1. Ce$_2$BiCuS$_5$ [Pnma, no. 62]: r2SCAN conduction-band density-of-states effective mass 5.0 m_0, conduction-band effective DOS at room temperature 2.8e+20 per cm³, energy distance to the next-lowest conduction band with the same spin orientation 0.00 eV, energy offset to the CBM of the other spin channel 0.23 eV, m$_h$ 13 m_0, density of states effective mass of holes 5.1 m_0
2. CsBr$_2$F [P4/mmm, no. 123]: r2SCAN+rVV10 average Bader volume per Cs atom 35.9 Å3, average Bader volume per Br atom 36.3 Å3, average Bader volume per F atom 14.4 Å3
3. Rh$_2$IrGa$_3$ [P4/mmm, no. 123]: r2SCAN compression modulus 222 GPa
4. RuIr$_5$B$_4$ [C2/m, no. 12]: r2SCAN (remark: metallic, and in good metals electrons carry most of the heat) K/G 2.70, longitudinal speed of sound 5.44 km/s, S-wave velocity V$_S$ 2.71 km/s, average acoustic velocity 3.04 km/s, θ$_D$ 400 K, glass limit of κ$_{lat}$ 1.2 W/m-K